DFT results

Task: estimate the BEEF-vdW result for Hf2Ti3ZrN6 (#164).
Answer: energy of formation -1.6 eV/atom

Q: What does PBEsol+D3 give for Ga2SiSe (I-42d)?
A: The energy of formation is -0.2 eV/atom.

Task: estimate the PET-OMat-S (machine-learned potential) result for Zr2PtSi2 (#127).
Answer: energy of formation -1.0 eV/atom

Task: estimate the vdW-DF3-opt1 result for BaPdTe (P-6m2).
Answer: energy of formation -1.2 eV/atom

Task: estimate the r2SCAN result for Al3As2Sb (Pmn21).
Answer: energy of formation -0.5 eV/atom

Q: What does LDA give for SrAgO2 (C2/m)?
A: The energy of formation is -1.8 eV/atom.

Q: What does LDA give for Nb2Ru (I4/mmm)?
A: The energy of formation is -0.2 eV/atom.

Task: estimate the OFR2 result for CaLiSn (I4/mmm).
Answer: energy of formation -0.5 eV/atom

Q: What does TM give for Bi2ScAlO6 (#146)?
A: The energy of formation is -2.4 eV/atom.

Q: What does LDA give for Bi3GaO (#221)?
A: The energy of formation is -0.2 eV/atom.

Q: What does BEEF-vdW give for Pb3Sn3Se2S4 (#1)?
A: The energy of formation is -0.5 eV/atom.

Task: estimate the LDA result for InAl3AsSb3 (Pm) (remark: doubtful: it includes the strain energy of another functional's geometry).
Answer: energy of formation -0.2 eV/atom

Q: What does r2SCAN+D3(BJ) give for CaGa2P2O7 (#155) (remark: doubtful: it includes the strain energy of another functional's geometry)?
A: The energy of formation is -2.2 eV/atom.

Task: estimate the AM05 result for K2AcLaSe4 (#10) (remark: doubtful: it includes the strain energy of another functional's geometry).
Answer: energy of formation -1.8 eV/atom

Q: What does HSE06 give for AuPdSb (#216)?
A: The energy of formation is -0.1 eV/atom.

Task: estimate the PBEsol result for CuAg2O (#12).
Answer: energy of formation -0.1 eV/atom